Simulation summary

- Cr1 Cs1 Gd1 S3 (#63): r2SCAN+rVV10 computed minimum direct band gap 0.75 eV
- Cl8 Cr1 Fe2 (#8): r2SCAN+U+rVV10 V/N 25.0 Å3/atom
- ordered SrAu<sub>2</sub>In<sub>0.5</sub>Al<sub>1.5</sub> (#115): r²SCAN imaginary dielectric function ε<sub>2</sub> (interband only) at 0.5 eV 113, imaginary dielectric function ε<sub>2</sub> (interband only) at 0.75 eV 56, imaginary dielectric function ε<sub>2</sub> (interband only) at 1 eV 34, imaginary dielectric function ε<sub>2</sub> (interband only) at 1.25 eV 26, imaginary dielectric function ε<sub>2</sub> (interband only) at 1.5 eV 23, imaginary dielectric function ε<sub>2</sub> (interband only) at 2 eV 19
- C<sub>8</sub>H<sub>4</sub>Br<sub>3</sub>N (#14): r2SCAN+rVV10 energy above the convex hull 298 meV atom⁻¹, cohesion energy 4.95 eV per atom, theoretical density 2.64 g/cm3
- Fr1 Li1 Mg1 Te2 (#119): r2SCAN+rVV10 energy above the convex hull 0.0 meV atom⁻¹, theoretical density 4.99 g/cm3, formation energy with SOC -1.242 eV per atom
- Br2 Cl4 K2 Pd1 (#139): r2SCAN+rVV10 conduction-band density-of-states effective mass 0.58 m0, effective density of states for electrons at T = 300 K 1.1e+19 cm⁻³, energy of the next conduction band above the lowest one 0.98 eV, hole mass 1.4 m0, DOS effective mass m*<sub>DOS</sub> (holes) 4.1 m0, effective density of states at the valence band edge at 300 K 2.1e+20 cm⁻³
- Sb1 Ti1 V1 (#139): r²SCAN shortest V–Sb distance 2.77 Å, shortest Ti–Sb distance 2.80 Å
- PtBi3 (Im-3): r2SCAN+rVV10 Fermi-level DOS including spin-orbit effects 0.59 per eV per atom